When a neutral Ru-on-Fe antisite defect (site 1 of 3) in tetragonal Sr4RuFe3O12 [No. 123] (40-atom cell) is calculated with r2SCAN, the DOS spin polarization near E_F is 39.63 % and the largest on-site spin moment is 3.837 Bohr magnetons.